methylated silica glass (SiCOH) with equal numbers of methyl groups and Si atoms (simulation cell Si22C22O33H66), reaction Si-CH3 + H2 → Si-H + CH4 of one molecule with one Si-CH3 bond, at one 1.85 Å bond picked for a low product, with the attacked Si bonded to 3 O and 1 C, and the leaving C to 3 H and 1 Si at angles of 110°, 110° and 113° to the bond
functional: PBE0-D3(BJ) on r2SCAN+rVV10 geometries
remark: the same calculation in r2SCAN+rVV10 missed its lab check on reaction energies; the glass is a bond-switching model
reaction energy (from the free gas and the empty glass, with the by-product removed to the gas, negative if favourable): -0.16 eV